DFT results

compound & symmetry & case & theory & remark & result \\
\hline
La2AgCu & Pmc2_1, #26 & (110) surface plane, film thickness 3.7 Å & WC & - & electron work function 2.99 eV \\
Sr2Ca2Bi2S & I4/mmm & - & DFT-LDA & doubtful: it includes the strain energy of another functional's geometry & formation enthalpy -1.35 eV/atom \\